The reaction [C2H3O2]* + Hf(MeCp)2Me2 → Me* + [C2H3O2]Hf(MeCp)2Me (Hf(MeCp)2Me2 = dimethylbis(methylcyclopentadienyl)hafnium) at a full inhibitor layer of acetic acid (bound by AcOH + NH2* → C2H3O2* + NH3; 4.3 per nm²) on a-Si3N4 slab terminated by NH2 (4.3 nm⁻²) and NH (4.3 nm⁻²) (1.16 nm² slab cell, gas phase at 10 Pa) was studied in transition-state theory on optB88-vdW//r2SCAN+rVV10 (remark: not checked against measurements; an unconfirmed saddle; its edge-sharing tetrahedra may be unusually reactive; one patch of a glass that a learned potential made; the slab has a lower form; with estimated vibrations), where its Arrhenius parameter Ea for the rate constant from the adsorbed state at 250 °C equals 2.53 eV, its log10(k/s⁻¹) from the adsorbed state at 250 °C equals -13.1, its log kb (base 10, backward reaction, s⁻¹) at 250 °C equals -18.1 and its log10 of the probability of reaction per gas-surface collision at 250 °C equals -20.9.
Within RPBE, C40 NbSi2 [P6222] (remark: not checked against measurements) is found to have a Fermi surface area (both spin channels included) of 15.2 Å⁻², an average carrier speed at the Fermi level of 4.43 ×10⁵ m/s and a density of states at the Fermi level of 0.378 states/(eV atom).
Within r²SCAN, an O vacancy (charge +1; the missing O was bonded to 4 Ga; nearest metals Ga at 1.9 Å, Ga at 2.2 Å, Ga at 2.3 Å, Ga at 2.4 Å and Ga at 3.5 Å) in a-InGaO (In:Ga = 1:5) (remark: not checked against measurements; a learned potential made the glass; it may ionize in a larger cell; this form is never the stable one in HSE06) is found to have a root-mean-square width of the entire electron spin resonance spectrum arising from indium, gallium and hydrogen hyperfine interactions of 80.0 mT, a standard deviation of the complete electron paramagnetic resonance line shape from hyperfine coupling to all indium, gallium and hydrogen nuclei but the single largest contributor of 26.0 mT and an unpaired-spin participation ratio relative to the cell size (about 180 atoms) of 0.043.
dissociation of adsorbed SiCl3CH3 into SiCl2CH3* and Cl* on Si-terminated NiSi2(111) was studied in r2SCAN+rVV10//rev-vdW-DF2 (remark: not checked against measurements), where its ΔEr (each adsorbed species calculated separately) equals -1.02 eV.
Within LDA, a bilayer of WSSe (Se-W-S from the bottom) on WSe2 midway between AbA BaB and AbA CbC stacking (sites lettered from the bottom, anions in capitals, strained to a common lattice) (remark: not checked against measurements) is found to have a stacking energy relative to AbA BaB of 33.96 meV per unit cell, an interlayer separation measured between the facing planes of atoms of 3.284 Å and a potential step (top vacuum minus bottom vacuum) of -683.2 mV.
Within LDA, GaN in the B4 (wurtzite) structure (stress-free, lowest unconstrained path found for polarization reversal in 48 formula units) (remark: not checked against measurements) is found to have a transition-state energy for polarization switching, relative to the initial polar state of 126.6 meV per formula unit.
A selenium substitutional (Se(Ge)) in Ge (germanium) (q = +1, 1 unpaired spin, without phonon-carrier scattering) was studied in HSE06 (partly with r2SCAN force constants) + T-matrix and Boltzmann transport (remark: the same calculation in r2SCAN missed its lab check on dopants that give free carriers; leaves out scattering by the defect's spin or reorientation; from a small supercell, whose images affect the defect strongly), where its kL (300 K, defect conc. 1e17 cm⁻³) equals 66.4 W/m·K, its phononic thermal conductivity at 300 K with 1 × 10¹⁸ defects per cubic centimeter equals 65.7 W/m·K, its κL at 300 K with 1 × 10¹⁹ defects/cm³ equals 60.2 W/m·K, its lattice thermal conductivity κL (300 K, 1e20 defects/cm³) equals 39.6 W/m·K and its lattice thermal conductivity at 300 K for a defect concentration of 1 × 10²¹ cm⁻³ equals 15.2 W/m·K.
An ordered monolayer of the amine C8H19N (R-NH2 → RNH2*, R = octyl) on bare Mo(110) (3.58 molecules per nm², 1 per cell) was studied in rev-vdW-DF2 (remark: this kind of calculation missed its lab check; such tilts were far too large), where its cant angle of the chains from the surface normal equals 54 deg.
Within DD-RSH-CAM, interstitial Cu in As2Se3 [C2/m] is found to have a Cu–As nearest-neighbour bond length for charge +1 of 2.43 Å and a Cu–As nearest-neighbour bond length for charge -1 of 2.43 Å.
Within PBE0-D3(BJ)/SMD//B3LYP-D4 with no outer waters, the aqueous conversion of [Fe(C2HO4)(H2O)5]²⁺ (octahedral, sextet, ligand bound by 1 carboxyl O, protonated at carboxyl O) to [Fe(C2HO4)(H2O)4]²⁺ (octahedral, sextet, ligand bound by 2 carboxyl O, protonated at carboxyl O) (balanced by liquid water; ligand, in any protonation state: oxalate) (remark: not checked against measurements) is found to have a standard Gibbs energy change at 25 °C of -6.2 kJ mol⁻¹.
Within binary-encounter-Bethe (BEB) theory on Hartree-Fock orbitals with an ωB97M-V threshold, gaseous TaCl3(NEtMe) (name: trichloro(ethylmethylamido)tantalum) (remark: not checked against measurements; Hartree-Fock's electronic state may differ from DFT's) is found to have a total electron ionization cross section at 8 eV of 0.133 Å², a total electron ionization cross section at 10 eV of 0.393 Å², a total electron ionization cross section at 12 eV of 0.762 Å², a total electron ionization cross section at 15 eV of 2.67 Å², a total electron ionization cross section at 20 eV of 7.94 Å² and a total electron ionization cross section at 30 eV of 15.4 Å².
The band of the symmetric C-H stretch of CH3 bonded to Si (3 modes per cell) at the reacting site after the step O-H* + SiMe3Cl → O-SiMe3* + HCl on a-SiO2 surface at a coverage of 4.1 OH/nm² (1.5 nm² per periodic cell) was studied in GGA-PBEsol (remark: not checked against measurements; one small patch, and a learned potential made the glass; the product may have lower forms), where its absolute IR intensity A per cell (E-field perpendicular to the surface) equals 1.3 km/mol.
Within transition-state theory on rev-vdW-DF2//r2SCAN+rVV10, MoO2Cl2 adsorbed on amorphous Ta2O5 with 4.7×10¹⁴ OH/cm² (1.27 nm² slab cell, gas phase at 10 Pa) (remark: not checked against measurements; includes a surface proton's move; one patch of a glass that a learned potential made; the slab has a lower form) is found to have a log10 of the equilibrium fractional coverage by the intact molecule at 250 °C, ignoring reactions of -0.5.
Within HSE06 on r2SCAN geometries, an O atom (bonded to 2 In and 1 Zn; 3.77 Å from the defect) at interstitial H (charge -1; as H on metal; nearest metals In at 1.8 Å, Ga at 2.1 Å, Ga at 2.6 Å, Ga at 2.8 Å and Ga at 2.8 Å) in non-crystalline InGaZnO4 formed by cooling at 3 kelvin per picosecond (remark: such values missed their lab check; a learned potential made the glass; usually not the lowest form at this charge; includes a lasting rearrangement of the glass; the sign means little, as η is near 1) is found to have a ¹⁷O C_Q of 4.72 MHz.
Within rev-vdW-DF2, the reaction H2* → 2 H* on Ru(0001) precovered with 11.8 O per nm² (1.02 nm² cell) (remark: not checked against measurements; a stray imaginary mode, so a lower structure may lie near) is found to have a ΔEr (each adsorbed species calculated separately) of -0.21 eV.
A Ga atom (bonded to 5 O at 1.85 to 2.07 Å) in amorphous In-Ga oxide (In:Ga = 3:1) (defect-free, quenched sample 1) was studied in LAK on r2SCAN geometries (remark: such values missed their lab check; a learned potential made the glass), where its ⁷¹Ga quadrupole coupling constant (C_Q) equals -16.5 MHz.
Within RPBE ΔSCF on r2SCAN+rVV10 geometries, a Hf atom (bonded to 4 I, and to O and 2 Ir of the surface) of intact adsorbed HfI4 on Ir(111) surface with a 1/4 ML (2×2) oxygen overlayer in fcc hollow sites (θ = 0.98 nm⁻²) (remark: not checked against measurements; partly dissociated, with a bond stretched by over 18%; at best metastable, as a reacted form is lower; a bond of the surface opens; less sure for a transition metal in a compound) is found to have an EB(Hf 4f7/2) + Φ(adsorbate-free surface) − EB(Hf 4f7/2 of Hf bonded to 4 I in gas-phase HfI4) of -2.46 eV.
the Cl-transfer step from adsorbed SiCl3CH3 to the Ni(111) surface, SiCl3CH3* → SiCl2CH3* + Cl* was studied in optB88-vdW//rev-vdW-DF2 (remark: not checked against measurements), where its ΔEr (each adsorbed species calculated separately) equals -1.26 eV.
Within ωB97M-V without VV10//ωB97X-D3(BJ), gaseous MoHF (name: fluorohydridomolybdenum) (remark: not checked against measurements) is found to have an isotropic static electronic polarizability of 7.44 Å³.
Within r2SCAN+rVV10//rev-vdW-DF2, SiCl on Si-terminated tetragonal MoSi2(112) (remark: the same calculation in rev-vdW-DF2 missed its lab check; the surface itself rearranges) is found to have a formation energy E_f with respect to gaseous SiH4, HCl and H2 of -1.13 eV.
the electron-attachment-induced fragmentation of vapor-phase PtO2 into PtO⁻ and neutral O was studied in CCSD(T)//ωB97X-D3(BJ) (remark: not checked against measurements; some of this molecule's thresholds have a large triples correction), where its thermochemical onset at 0 K equals 3.00 eV.
Within ωB97M-V without VV10//ωB97X-D3(BJ), gaseous Ir(C2H4)2 (name: bis(ethylene)iridium) (remark: not checked against measurements) is found to have an isotropic static electronic polarizability of 13.6 Å³.
single missing O atom in a stack of monoclinic HfO2(010) between two TiN(001) electrodes with 3.7 further O atoms per nm² (N = 9.4×10¹³ cm⁻², m-HfO2 site coordinated to 4 Hf, 9.6 Å from the electrode's outermost plane at interface 2) was studied in LAK (remark: one site in one model; includes a wider rearrangement of the stack; not checked against measurements), where its formation energy at the metal gate Fermi level, chemical potential from O2 molecules equals 6.68 eV, its scavenging energy to move this site's O into the electrode (negative if favourable), on an inner site of the electrode's N, which is pushed towards the interface or into it equals 7.95 eV, its oxygen scavenging energy of this site, with the O filling an existing N vacancy of the electrode (negative = favorable) equals 2.49 eV and its O transfer energy from this site to the nearer interface (negative = favourable) equals 4.40 eV.
Within RPBE//rev-vdW-DF2, cyclo[C(CH2CH3)CH2CH2CH2CH2] adsorbed on Si-terminated CoSi2(111) (remark: the same calculation in rev-vdW-DF2 missed its lab check) is found to have a formation energy with CH4(g) and H2(g) as reference states of 6.71 eV.